compound & case & method & remark & activation barrier from the separately adsorbed reactants [eV] \\
\hline
surface reaction CHCHCHCHCH(ads) + O(ads) → CHCHCCHCH(ads) + OH(ads) on Rh(100) & - & optB88-vdW//rev-vdW-DF2 & the same calculation in rev-vdW-DF2 missed its lab check & 1.31 \\
the reaction Ir(Me-amd)(CO)2* + O* → Ir(CO)2* + CH3NC(CH3)(O)NCH3* on Ir(111) precovered with 7.4 O per nm² & 1.61 nm² cell, Me-amd: N,N'-dimethylacetamidinate & RPBE//rev-vdW-DF2 & the barrier may be too high, as the path starts above the reactants' lowest state; a lower path may have been missed; only an estimate, as no saddle converged & 1.84 \\